DFT results

Formula, Symmetry, Case, Method, Result
Li8ThO6 (lithium thorium oxide), "R-3, #148", (0001) slab, DFT (r2SCAN), ionization energy 4.06 eV
MgB2C2, Cmce, -, "the study of doping limits (r²SCAN+rVV10, against HSE06's band edges)", p-type Fermi-level pinning energy above the valence-band maximum 0.49 eV; CBM energy minus n-type Fermi-level pinning energy -0.38 eV